crystal; case; method; remark; thermochemical threshold energy at 0 K [eV]
gas-phase ion-pair dissociation e⁻ + ReO2Cl3 → ReOCl3⁺ + O⁻ + e⁻; -; B2GP-PLYP-D3(BJ)//ωB97X-D3(BJ); not checked against measurements; 12.18
gas-phase dissociative electron attachment e⁻ + PCl2(OtBu) → PCl2 + OtBu⁻; -; B2GP-PLYP-D3(BJ)//ωB97X-D3(BJ); not checked against measurements; 1.89
the gas-phase ion-pair formation e⁻ + TeMe(NCO) → Te(NCO)⁻ + CH3⁺ + e⁻; -; PBE0-D3(BJ)//ωB97X-D3(BJ); not checked against measurements; 9.82
gas-phase negative ion formation via e⁻ + NbI2 → NbI + I⁻; -; CCSD(T)//ωB97X-D3(BJ); not checked against measurements; 0.66
gas-phase ion-pair process e⁻ + Ga(O2CH)2 → Ga(O2CH)⁺ + O2CH⁻ + e⁻; -; CCSD(T)//ωB97X-D3(BJ); not checked against measurements; 8.26
H-atom loss on electron ionization of gaseous SiHFBr2 (products: SiFBr2⁺ + H + 2 e⁻); -; CCSD(T)//ωB97X-D3(BJ); not checked against measurements; 11.81
gas-phase dissociative ionization e⁻ + Si(OH)(OEt)3 → Si(OEt)3 + OH⁺ + 2 e⁻; -; r2SCAN-D4//ωB97X-D3(BJ); not checked against measurements; 18.61
gas-phase dissociative electron attachment e⁻ + InMe2(OtBu) → InMe2 + OtBu⁻; -; B2GP-PLYP-D3(BJ)//ωB97X-D3(BJ); not checked against measurements; 1.72
gas-phase dissociative electron attachment e⁻ + SiCpH3 → SiH3 + Cp⁻; -; CCSD(T)//ωB97X-D3(BJ); not checked against measurements; 1.20
gas-phase dissociative electron attachment e⁻ + EtSH → CH3CH2S + H⁻; parent molecule: ethanethiol; B2GP-PLYP-D3(BJ)//ωB97X-D3(BJ); not checked against measurements; 3.06
gas-phase negative ion formation via e⁻ + CHF2I → CHFI + F⁻; -; r2SCAN-D4//ωB97X-D3(BJ); not checked against measurements; 1.55
gas-phase dissociative electron attachment e⁻ + ZnEt(tBu) → ZnEt + tBu⁻; -; B2GP-PLYP-D3(BJ)//ωB97X-D3(BJ); not checked against measurements; 2.61
gas-phase ion-pair formation e⁻ + HfCp(NH2) → HfCp⁺ + NH2⁻ + e⁻; -; B2GP-PLYP-D3(BJ)//ωB97X-D3(BJ); "not checked against measurements; a ground state's spin is unsure"; 9.82
gas-phase dissociative electron attachment e⁻ + GeMe3(OtBu) → GeMe2(OtBu) + CH3⁻; -; B2GP-PLYP-D3(BJ)//ωB97X-D3(BJ); not checked against measurements; 3.38
the gas-phase ion-pair formation e⁻ + RhBr4 → RhBr3⁺ + Br⁻ + e⁻; -; B2GP-PLYP-D3(BJ)//ωB97X-D3(BJ); "not checked against measurements; a ground state's spin is unsure"; 7.73
gas-phase DEA reaction CFClI2 + e⁻ → CClI2⁻ + F; -; CCSD(T)//ωB97X-D3(BJ); not checked against measurements; 1.92
gas-phase dissociative electron attachment e⁻ + tBuNHNH2 → CH3C(CH2)(CH3)NHNH2⁻ + H; parent molecule: tert-butylhydrazine; r2SCAN-D4//ωB97X-D3(BJ); not checked against measurements; 3.61
the gas-phase dissociative ionization e⁻ + Si(O)HBr → SiHBr + O⁺ + 2 e⁻; -; CCSD(T)//ωB97X-D3(BJ); not checked against measurements; 19.48
gas-phase dissociative ionization e⁻ + ZrF3(NMe2) → ZrF3 + NMe2⁺ + 2 e⁻; -; ωB97M-V//ωB97X-D3(BJ); "not checked against measurements; a ground state's spin is unsure; the ion is taken intact, though it has a lower isomer"; 12.66
gas-phase negative ion formation via e⁻ + MoH(CO) → Mo(CO) + H⁻; -; CCSD(T)//ωB97X-D3(BJ); not checked against measurements; 2.13
the gas-phase dissociative ionization e⁻ + MoCp(NH2)2 → MoCp(NH2)⁺ + NH2 + 2 e⁻; -; PBE0-D3(BJ)//ωB97X-D3(BJ); "not checked against measurements; a ground state's spin is unsure"; 9.04
gas-phase ion-pair process e⁻ + Re(OH)2 → Re(OH)⁺ + OH⁻ + e⁻; -; ωB97M-V//ωB97X-D3(BJ); "not checked against measurements; includes a large, rough spin-orbit shift; a ground state's spin is unsure"; 10.80
gas-phase electron-impact dissociative ionization e + GeCl2(PH3) → GeCl2⁺ + PH3 + 2e; -; ωB97M-V//ωB97X-D3(BJ); not checked against measurements; 10.47
gas-phase DEA reaction HfClBr2 + e⁻ → HfClBr⁻ + Br; -; r2SCAN-D4//ωB97X-D3(BJ); not checked against measurements; 3.47
the gas-phase dissociative ionization e⁻ + Rh(C2H4) → Rh⁺ + C2H4 + 2 e⁻; -; ωB97M-V//ωB97X-D3(BJ); "not checked against measurements; an atom's spin-orbit lowering may be too small"; 8.94
the gas-phase dissociative electron attachment e⁻ + AlH2(PH3) → AlH(PH3)⁻ + H; -; ωB97M-V//ωB97X-D3(BJ); not checked against measurements; 2.08
the gas-phase dissociative electron attachment e⁻ + ZnH(OEt) → Zn(OEt)⁻ + H; -; ωB97M-V//ωB97X-D3(BJ); not checked against measurements; 1.78
gas-phase dissociative electron attachment e⁻ + PhPO3H2 → C6H6O3P (SMILES [O]P(=O)(O)c1ccccc1) + H⁻; parent molecule: phenylphosphonic acid; PBE0-D3(BJ)//ωB97X-D3(BJ); not checked against measurements; 4.00
gas-phase ion-pair dissociation e⁻ + IrBr2 → IrBr⁺ + Br⁻ + e⁻; -; ωB97M-V//ωB97X-D3(BJ); not checked against measurements; 8.94
dissociative electron ionisation of an isolated MoClBr4 molecule giving neutral MoBr4, Cl⁺ and 2 outgoing electrons; -; B2GP-PLYP-D3(BJ)//ωB97X-D3(BJ); not checked against measurements; 14.94
gas-phase dissociative ionization e⁻ + GeMe(NH2)2 → GeMe(NH2)⁺ + NH2 + 2 e⁻; -; ωB97M-V//ωB97X-D3(BJ); not checked against measurements; 9.99
the gas-phase dissociative ionization e⁻ + PtOCl2 → PtCl2 + O⁺ + 2 e⁻; -; ωB97M-V//ωB97X-D3(BJ); "not checked against measurements; a ground state's spin is unsure"; 16.13